Formula	Symmetry	Functional	αR (CBM, r2SCAN) [eV Å]	Single-axis share of the spin texture at the conduction band minimum in r²SCAN [%]	Overall uniaxial spin fraction at the conduction band minimum in r²SCAN [%]	r2SCAN VBM valley splitting [meV]
SbTeI	P3m1	r²SCAN with spin-orbit coupling	2.57	50	50	0.000